Calculated properties

compound	system	method	remark	result
SiH3OC(CH3)(CHC(CH3)(O)) adsorbed on Ru/Si-terminated CsCl-type RuSi(110)	-	rev-vdW-DF2	a lower, chelated state may have been missed	change in zero-point vibrational energy (ZPVE) upon adsorption -0.07 eV; Bader charge on the adsorbate (net) -0.79 e; work function shift on adsorption at 1 adsorbate per 0.97 nm² -0.77 eV; ω_max of the adsorbate (harmonic) 3051 cm-1
Hacac adsorbed on Rh(111)	Hacac: acetylacetone (enol)	rev-vdW-DF2	-	change in zero-point vibrational energy (ZPVE) upon adsorption -0.01 eV; Bader charge on the adsorbate (net) -0.40 e; work function shift on adsorption at 1 adsorbate per 1.01 nm² -0.85 eV; ω_max of the adsorbate (harmonic) 3035 cm-1
Si-terminated MoSi2(10-11) slab (hexagonal bulk structure) with CH3 adsorbed	-	rev-vdW-DF2	-	change in zero-point vibrational energy (ZPVE) upon adsorption 0.16 eV; Bader charge on the adsorbate (net) -0.61 e; work function shift on adsorption at 1 adsorbate per 1.07 nm² -0.36 eV; ω_max of the adsorbate (harmonic) 3025 cm-1
HI adsorbed on the N termination of epsilon-TaN(10-11)	-	rev-vdW-DF2	some starts fell apart, so it may be short-lived	change in zero-point vibrational energy (ZPVE) upon adsorption 0.02 eV; Bader charge on the adsorbate (net) -0.18 e; work function shift on adsorption at 1 adsorbate per 1.12 nm² -0.26 eV; ω_max of the adsorbate (harmonic) 1461 cm-1
Rh(Me-amd)(CO)2 adsorbed on Al/Rh-terminated RhAl(110)	Me-amd: N,N'-dimethylacetamidinate	rev-vdW-DF2	-	change in zero-point vibrational energy (ZPVE) upon adsorption 0 eV; Bader charge on the adsorbate (net) -1.16 e; work function shift on adsorption at 1 adsorbate per 1.77 nm² -0.68 eV; ω_max of the adsorbate (harmonic) 3068 cm-1
CH3C(CH2)NH2 adsorbed on θ-CuAl2(001) with Al termination	-	rev-vdW-DF2	-	change in zero-point vibrational energy (ZPVE) upon adsorption 0.04 eV; Bader charge on the adsorbate (net) -1.48 e; work function shift on adsorption at 1 adsorbate per 1.46 nm² -0.43 eV; ω_max of the adsorbate (harmonic) 3328 cm-1
Al(Me-amd)I2 on NiAl(110), mixed Al/Ni termination	Me-amd: N,N'-dimethylacetamidinate	rev-vdW-DF2	some starts fell apart, so it may be short-lived	change in zero-point vibrational energy (ZPVE) upon adsorption 0.04 eV; Bader charge on the adsorbate (net) -0.41 e; work function shift on adsorption at 1 adsorbate per 0.94 nm² -0.72 eV; ω_max of the adsorbate (harmonic) 3078 cm-1
CH3Cl(ads) on Mo(111)	-	rev-vdW-DF2	-	change in zero-point vibrational energy (ZPVE) upon adsorption 0.02 eV; Bader charge on the adsorbate (net) -0.03 e; work function shift on adsorption at 1 adsorbate per 1.2 nm² -0.52 eV; ω_max of the adsorbate (harmonic) 3088 cm-1